LiGeSbTe3 in #156 | r2SCAN+rVV10 | density 5.85 g/cm³ | energy above competing phases 34 meV/atom | cohesive energy 3.00 eV/atom
SbBr2F in #8 | r2SCAN+rVV10 | static dielectric constant 9.3